Computed values

* Mn3AlC (space group Pm-3m): WC volume per atom 11 Å³ per atom
* CuSnO3 (space group R-3): r2SCAN meta-GGA net magnetization 0.2 μB/atom
* Sb2SeTe2, freestanding sheet, both in-plane lattice constants changed by -0.5%: DFT (PBE) (remark: doubtful) EA 4.7 eV
* Ga2AlAs3 (space group P3m1): DFT (PBE) calculated band gap 0.5 eV
* Sc2Se3 (space group Pnma), biaxial ε_∥ = +2%, (100) plane: PBE0 calculated direct gap E_g,dir 1.777 eV [measured: unstrained Sc2Se3 (Fddd): band gap 2.13 eV]
* SnSi2O6 (space group C222), at 3 GPa: B3LYP calculated band gap 5.4 eV
* HfTiN2 (space group C2), -2.4% biaxial strain in the (001) plane: DFT (PBEsol) largest Hf–ligand distance in the first coordination shell 2.206 Å, lattice strain Δd/d_0 of the (001) planes 1.973 %
* NaCrO2 (space group C2/m): r2SCAN+rVV10 calculated band gap 2.6 eV
* CdSiSe2 (space group P-6m2), [0001] axis strained uniaxially by -1%: DFT-LDA DOS near E_F (about ±0.2 eV) 0.284 states/eV per atom, total energy per atom referenced to zero strain 0.558 meV/atom, uniaxial stress (tension positive) -0.599 GPa
* MoNbSe4 (space group P-6m2): PBE+D3(BJ) density ρ 6.850 g/cm^3, mean nearest-neighbour distance 2.561 Å, a-axis lattice constant 3.349 Å, unit-cell edge length c 12.59 Å, average distance from the Nb site to its 6 nearest neighbors 2.580 Å
* Cd6SSe2Te3 (space group P3m1): Stillinger-Weber (force field) C44 23.45 GPa
* Ta3Ti2C5 (space group C2/m), -0.75% uniaxial strain along [010]: AM05 DOS near E_F (about ±0.2 eV) 0.305 states/eV per atom